| Crystal | Space group | Case | Functional | Remark | Result |
|---|---|---|---|---|---|
| K₂H₂MnOF₅ | #11 | substitutional phosphorus on the oxygen site, 1/4 substitution | HSE06 hybrid DFT | not the ground state | calculated widest gap in the density of states around EF 2.925 eV; calculated energy gap between occupied and unoccupied states 2.925 eV; total spin moment per cell 17 Bohr magnetons; maximum local spin moment 3.464 Bohr magnetons |
| (010) La₂Co₂Ge₂N surface | #12 | 9.8 Å thick layer | vdW-DF3-opt2 | doubtful: it includes the strain energy of another functional's geometry | γ_surf 1.61 J m-2 |
| HfSi2 | P6222 | (11-20) surface, 10.6 Å film | r2SCAN meta-GGA | - | γ_surf 1.81 J m-2 |
| In7N2P3As2 | P1 | Si substituting for P (site 1 of 3), 1 in 6 | HSE06 hybrid DFT | - | calculated energy gap between occupied and unoccupied states 0.000 eV |